## Mg6 O3 S1 Se2 in No. 1, pressurized to 6 GPa
GW (G0W0 from HSE06) results
calculated band gap: 5.0 eV

## Bi1 Na3 Se4 in No. 121
hybrid DFT (HSE06) results
calculated band gap: 1.7 eV